Calculations on the (110) facet of MoMn2Al (Fm-3m, no. 225) (thickness t = 4.1 Å) with DFT-LDA (remark: doubtful) yield a density of states within about 0.2 eV of the Fermi energy of 1.094 states/eV per atom, a spin polarization near EF of -10.67 % and a largest local magnetic moment (spin contribution) of 3.507 μ_B.

With r²SCAN+rVV10, we obtain for substitutional Fe on the Co site (next to 4 Co and 8 Ni) in WCo3Ni4 (I4/mmm, no. 139) (1 of 12 replaced) (remark: doubtful: it includes the strain energy of another functional's geometry) a ΔE_sub of -0.32 eV.

Calculations on the (11-20) surface of BaZnGa (P63/mmc) (4.4 Å film) with HSE06 hybrid DFT yield a calculated band gap of 0.00 eV.

With BLYP, we obtain for the (001) facet of CaLaSi2 (Cmcm, no. 63) (thickness t = 16.4 Å) a calculated band gap of 0.00 eV.

Calculations on MoCr4 (I4/m, no. 87) with r2SCAN meta-GGA yield a lattice parameter a of 6.495 angstrom and a lattice parameter c of 2.908 angstrom.

With DFT (PBEsol), we obtain for the (10-10) facet of Sc3Cu4Si2 (P-62m, no. 189) (thickness t = 21.9 Å) a workfunction of 3.51 eV.

Calculations on Hg3S2Se (P3m1, no. 156) with PET-OMat-S+D3(BJ) (machine-learned potential) yield a formation energy of -0.17 eV per atom.

With GFN1-xTB (tight binding), we obtain for substitutional Al on the Ge site (site 4 of 5) in Ge5Si2C (Pm, no. 6) (Al doping level: 2.5%) a density of states within about 0.4 eV of the Fermi energy of 0.297 states/eV per atom.

Calculations on Ta5NbC6 (P-3m1) with BEEF-vdW yield a density of states within about 0.4 eV of the Fermi energy of 0.308 states/eV per atom.

With optB88-vdW, we obtain for Hf5ZrC4N2 (P3m1) a density of states within about 0.4 eV of the Fermi energy of 0.171 states/eV per atom.

With r2SCAN meta-GGA, we obtain for substitutional Si on the In site (site 2 of 3) in Ca2AgIn8 (P4/mmm, no. 123) (1 of 32 replaced) a density of states within about 0.4 eV of the Fermi energy of 0.407 states/eV per atom.

Calculations on substitutional Ni on the Pt site (next to 2 Ag and 10 Pt) in Pt13Ag3 (P-6m2, no. 187) (1 of 26 replaced) with DFT (PBEsol) (remark: doubtful) yield a net spin magnetic moment per cell of 1.084 μ_B.

Calculations on the (11-20) facet of hcp elemental tin (thickness t = 11.8 Å) with PET-MAD-S 1.6 (machine-learned potential) (remark: doubtful) yield a surface formation energy of 0.24 J/m^2. Experiment gives Sn (I41/amd) a mean surface energy of 0.685 J/m² (solid-vapour, at the melting point).

Calculations on substitutional Cu on the Ta site in B-tantalum(V) oxide (1 of 12 replaced) with PET-OMAD-S+D3(BJ) (machine-learned potential) yield a ΔE_sub of 12.29 eV.

Calculations on In substituting for V in MgVO3 (Cmcm) (1 in 6) with r²SCAN+D3(BJ)-ATM yield a ΔE_sub of 4.45 eV.

Calculations on the (100) facet of NbCo5 (Cmmm, no. 65) (thickness t = 7.1 Å) with HSE06 hybrid DFT yield a workfunction of 4.26 eV.